DFT results

1. S3SeSnTi (space group P3m1), neutral point defect Ti_Sn (next to 6 S), 36-atom host supercell: HSE06 computed energy gap between occupied and unoccupied states 0.093 eV, cell spin magnetic moment 0.000 μB, largest single-site spin moment (m_max) 0.001 μB